Calculated properties

With DFT-r2SCAN, we obtain for Hg4SSe2Te [R3m] a lowest q = 0 optical phonon frequency ν_opt (minus sign if imaginary) of 15.52 cm^-1.
With PET-OMat-S (machine-learned potential), we obtain for AsNb₄P₃ [C2] (-0.75% biaxial strain parallel to (001)) a lowest q = 0 optical phonon frequency ν_opt (minus sign if imaginary) of 145.1 cm^-1.
Calculations on Hf₂SnZn₂ [Cmmm] with DFT-PBEsol yield a lowest q = 0 optical phonon frequency ν_opt (minus sign if imaginary) of 81.26 cm^-1, an electron-phonon coupling parameter of 0.323 and an electron mean free path at 300 K of 6.261 nm.
With PET-MAD-S 1.6 (machine-learned potential), we obtain for CsI₂Tl [R3m] a lowest q = 0 optical phonon frequency ν_opt (minus sign if imaginary) of 33.57 cm^-1.
With DFT-r2SCAN, we obtain for CoSi₂V₂ [Immm] a lowest q = 0 optical phonon frequency ν_opt (minus sign if imaginary) of 100.3 cm^-1.
With DFT-PBEsol, we obtain for Cu₂GeMgTe₄ [I-42m] (+1.5% biaxial strain parallel to (001)) a lowest q = 0 optical phonon frequency ν_opt (minus sign if imaginary) of 42.99 cm^-1.
Calculations on Pt₂Se₅TeTi [Cm] (at 6 gigapascals) with r2SCAN+D3(BJ) yield a lowest q = 0 optical phonon frequency ν_opt (minus sign if imaginary) of 52.29 cm^-1.
With DFT (LDA), we obtain for AlRh₂Zn [Fm-3m] (+2% [001] uniaxial strain) a lowest q = 0 optical phonon frequency ν_opt (minus sign if imaginary) of 189.9 cm^-1.
Calculations on InSTeY [R3m] with optPBE-vdW yield a lowest q = 0 optical phonon frequency ν_opt (minus sign if imaginary) of 52.42 cm^-1.
With DFT-HSE06, we obtain for germanium disulphide [I-42d] (+2.4% biaxial strain parallel to (110)) a lowest q = 0 optical phonon frequency ν_opt (minus sign if imaginary) of 91.16 cm^-1.
With rVV10, we obtain for Cl₃KZn [Cmc2₁] a lowest q = 0 optical phonon frequency ν_opt (minus sign if imaginary) of 22.00 cm^-1.
Calculations on Al₈As₆PSb [R3m] with DFT-PBEsol yield a lowest q = 0 optical phonon frequency ν_opt (minus sign if imaginary) of 33.66 cm^-1.
Calculations on AlBaOSr₂ [P4/mmm] with SevenNet-0 (machine-learned potential) yield a lowest q = 0 optical phonon frequency ν_opt (minus sign if imaginary) of 60.80 cm^-1.
With SevenNet-l3i5 (machine-learned potential), we obtain for AsLaRh [I4₁md] a lowest q = 0 optical phonon frequency ν_opt (minus sign if imaginary) of 31.34 cm^-1.
With PBEsol+D3, we obtain for monoclinic NO2 [P21/c] a lowest q = 0 optical phonon frequency ν_opt (minus sign if imaginary) of 45.73 cm^-1.
Calculations on AlMn₂Si₂ [P-3m1] with DFT-PBEsol (remark: not the ground state) yield a lowest q = 0 optical phonon frequency ν_opt (minus sign if imaginary) of 127.0 cm^-1.
With DFT-r2SCAN, we obtain for Mo₄Ta [R-3m] a lowest q = 0 optical phonon frequency ν_opt (minus sign if imaginary) of 180.0 cm^-1.
Calculations on AlAs₅In₄ [I-4m2] (constrained to the In₄AlP₅ lattice) with DFT-PBEsol yield a lowest q = 0 optical phonon frequency ν_opt (minus sign if imaginary) of 25.01 cm^-1.
Calculations on MgPt2Si2 [C2/m] with PET-OMAD-S (machine-learned potential) yield a lowest q = 0 optical phonon frequency ν_opt (minus sign if imaginary) of 96.74 cm^-1.
When unstrained V2O5 (Pmmn) is measured, the electronic permittivity is 4 and the refractive index is 2.42. With DFT-PBEsol, we obtain for α-vanadia (+0.5% biaxial strain parallel to (001)) a lowest q = 0 optical phonon frequency ν_opt (minus sign if imaginary) of 63.01 cm^-1, a mean high-frequency relative permittivity of 5.556 and a mean long-wavelength refractive index of 2.357.
Calculations on AlGaIn₂Se₄ [P1] with DFT-PBEsol yield a lowest q = 0 optical phonon frequency ν_opt (minus sign if imaginary) of 10.86 cm^-1.
With SevenNet-0 (machine-learned potential), we obtain for As₂O₅Zr [Cmc2₁] a lowest q = 0 optical phonon frequency ν_opt (minus sign if imaginary) of 32.29 cm^-1.
Calculations on Ag₃V₂ [I4/mmm] with MACE-MPA-0 (machine-learned potential) yield a lowest q = 0 optical phonon frequency ν_opt (minus sign if imaginary) of 59.89 cm^-1.
With DFT-r2SCAN, we obtain for BeCd₃S₄ [P-43m] (+1% biaxial strain parallel to (001)) a lowest q = 0 optical phonon frequency ν_opt (minus sign if imaginary) of 56.62 cm^-1, a mean high-frequency relative permittivity of 5.428, a mean long-wavelength refractive index of 2.330 and an extraordinary minus ordinary refractive index of -0.015.